Hf₃Sr₂O₈ in C2/m
functional: r2SCAN
remark: without LO-TO splitting
ω_max(Γ): 662 1/cm